{"compound": "hydroxylated rutile SnO2(110) with 4.7 on-top OH and 4.7 bridging OH per square nanometre", "system": "reaction O-H* + O-SnMe(NMe2)2* → (O)2SnMe(NMe2)* + HNMe2 (later ligand exchange; following O-H* + SnMe(NMe2)3 → O-SnMe(NMe2)2* + HNMe2; the grafted Sn is bonded to one O and one OH of the surface), surface cell area 1.29 nm²", "method": "RPBE//r²SCAN+rVV10", "remark": "r2SCAN+rVV10 missed its lab check on barriers; sensitive to the slab's thickness", "activation barrier [eV]": 0.32}